DFT results

Calculations on a Ba2Au2Ge(010) slab [#63] with DFT-r2SCAN yield a specific surface energy of 0.3 J m-2.

With DFT-r2SCAN, we obtain for Ta3Os [Pm-3n] an E_f of -0.4 eV atom⁻¹.

With HSE06 with spin-orbit coupling where it matters, averaged at 300 K, over all directions, we obtain for AgMgInSe3 [#8] an avg. mh* at the HSE06 level of 0.73 mₑ.

With r²SCAN+rVV10, we obtain for Ba2Ge2Te [#122] a volume per atom of 40 A^3/atom.

With r²SCAN+rVV10, we obtain for Al8Cr3Te16 [#164] an exfoliation energy per unit area of 14.8 meV/Å².

With DFT-r2SCAN, we obtain for AcMgAgAs2 [#156] a shear modulus μ of 36 GPa and a Young's modulus of 91 GPa.

Calculations on the (001) surface of VSi2O6 [C2] (on: anion) with r²SCAN+U yield a ΔE_H* (anion site) of -0.45 eV.

With r²SCAN+U+rVV10, we obtain for NaNiCoO4 [#12] a total magnetic moment per atom of 0.0 μB per atom.

With DFT-r2SCAN, we obtain for ScPt9In4 [#194] a shear modulus μ of 70 GPa and a Young's modulus of 184 GPa.

With DFT-r2SCAN, we obtain for a Ba2ZnO3(101) slab [#44] a specific surface energy of 0.6 J m-2.

With DFT-r2SCAN, we obtain for CaCoNiSi2 [#119] (remark: the magnetic order is undecided) a largest site-resolved magnetic moment of 1.02 μB, a saturation magnetisation μ_0M_s of 0.00 T, a magnitude of the spin polarisation P at the Fermi energy of 0.00 % and an energy advantage of parallel spin alignment over the best alternative arrangement of -3 meV per magnetic atom.

With band alignment (HSE06, as a correction to r²SCAN+rVV10), we obtain for a RbNaTeO3(011) slab [#14] (against: Si) a CBO vs Si (HSE06, most stable facet) of 3.70 eV, a HSE06 hole injection barrier from silicon at the most stable surface of 0.00 eV and a minimum band offset relative to silicon (HSE06) of 0.00 eV.